[DFT-HSE06] V3MoO6 (space group R3): computed minimum direct band gap = 1.81 eV, computed Eg (with SOC) = 1.53 eV